Calculated properties

[ωB97X-D3(BJ)] gas-phase proton-transfer reaction Hf(CH3O)4 + N2H4 → Hf(NH2NH)(CH3O)3 + CH3OH: Hf–O bond distance (reacting bond, first reactant) = 1.93 angstrom, MBO(Hf–O) for the reacting bond in the first reactant = 0.98, q(Hf) (Hirshfeld, reactant 1) = 0.88 e, length of the reacting H–N bond in the second reactant = 1.02 angstrom, Mayer bond order of the reacting H-N bond in the second reactant = 0.99
[ωB97X-D3(BJ)] the gas-phase protolysis HfF4 + H2O2 → Hf(OOH)F3 + HF: Hf–O internuclear separation for the new bond in the first-listed product = 2.02 angstrom, Mayer's bond order for the new hafnium-oxygen bond in the first-listed product = 1.17, Hirshfeld stockholder charge on the first product's hafnium atom = 0.95 e, new H–F bond length in the second product = 0.93 angstrom, MBO of the newly formed H–F bond in product 2 = 0.97